Calculated properties

NbZrHf2N4 in No. 187, (11-20) surface plane, 6.2 Å thick by HISS (remark: doubtful: it includes the strain energy of another functional's geometry) => surface energy 2.4 J/m²
CaRu4Sn6 in I-42m, (001) surface, 9.8 Å film by PET-OMAD-S (machine-learned potential) => surface energy 1.5 J/m²
In4NP2As in No. 8, (010) surface plane, 8.0 Å thick by HSE06 (remark: doubtful: it includes the strain energy of another functional's geometry) => surface energy 0.5 J/m²
NiAuIn4 in P4/mmm, (101) surface, 7.3 Å film by PBEsol => surface energy 0.8 J/m²
PtNbGe in No. 11, (010) surface plane, 5.8 Å thick by r2SCAN+SOC (remark: doubtful: it includes the strain energy of another functional's geometry) => surface energy 2.0 J/m²
VTi2Si3 in No. 38, (010) surface plane, 5.6 Å thick by BLYP (remark: doubtful: it includes the strain energy of another functional's geometry) => surface energy 1.4 J/m²
SrLaAgSe3 in P21/m, (100) surface, 22.9 Å film by vdW-DF3-opt2 (remark: doubtful: it includes the strain energy of another functional's geometry) => surface energy 0.8 J/m²
Sn4Cu3Au in No. 164, (10-10) surface plane, 7.2 Å thick by SevenNet-l3i5 (machine-learned potential) => surface energy 0.5 J/m²
AlZn2Sc2 in No. 127, (100) surface plane, 13.4 Å thick by r2SCAN => surface energy 1.5 J/m²
Fe2Yb in No. 194, (10-10) surface plane, 4.3 Å thick by optPBE-vdW (remark: doubtful: it includes the strain energy of another functional's geometry) => surface energy 0.9 J/m²
Mo5Ta in No. 164, (11-20) surface plane, 8.9 Å thick by r2SCAN => surface energy 3.0 J/m²
Sn3Mg6Ba2 in No. 189, (10-10) surface plane, 22.7 Å thick by SevenNet-l3i5 (machine-learned potential) => surface energy 0.4 J/m²
Pd7Mo in No. 139, (100) surface plane, 3.9 Å thick by r2SCAN+SOC (remark: doubtful: it includes the strain energy of another functional's geometry) => surface energy 1.8 J/m²
Pt4Zn3Ga in I4/mmm, (100) surface, 8.0 Å film by r2SCAN => surface energy 1.7 J/m²
germanium disulfide in No. 43, (100) surface plane, 9.2 Å thick by HSE06 => surface energy 0.4 J/m²
EuCoGe3 in I4mm, (100) surface, 4.2 Å film by MACE-MPA-0 (machine-learned potential) => surface energy 0.9 J/m²